Within r2SCAN, the (001) surface of Sc2BiO (space group P4/nmm) (8.3 Å film) is found to have an average nearest-neighbour interatomic distance of 2.321 Å, a separation of the film's two opposite outermost atomic planes of 5.708 Å and a minimum atomic pair distance r_min of 2.050 Å.
ZrTa5Nb4 (space group P4/mmm) was studied in PET-MAD-S 1.6 (machine-learned potential), where its elastic stiffness constant C44 equals 35.31 GPa, its Hill-averaged Poisson ratio equals 0.391, its polycrystalline longitudinal elastic wave velocity vl equals 3.561 km s⁻¹, its transverse acoustic velocity vT in polycrystalline form equals 1.510 km s⁻¹ and its Debye temperature (elastic) equals 191.5 K.